Calculated properties

With PBEsol on HSE06 geometries, we obtain for the Ta interstitial in 4H-silicon carbide (4H polytype, charge +2, spin 1/2, about Cs symmetry, nucleus: C with 4 Si at 1.84 to 1.89 Å, 3.96 Å from the atom with the most spin, mean of 2 alike) an isotropic HFCC for ¹³C of 19.1 MHz, a ¹³C anisotropic hyperfine parameter b (A∥ = a + 2b) of 1.39 MHz and a local spin population from Voronoi analysis of 0.014 electrons. Calculations on substitutional Rh in diamond (carbon) (charge 0, spin 1/2, about C3v symmetry, nucleus: C with 4 C at 1.52 to 1.55 Å, 5.44 Å from the atom with the most spin, mean of 3 alike) with DD-PBE0 on HSE06 geometries yield an isotropic HFCC for ¹³C of 11.2 MHz, a ¹³C anisotropic hyperfine parameter b (A∥ = a + 2b) of 1.12 MHz and a local spin population from Voronoi analysis of 0.009 electrons.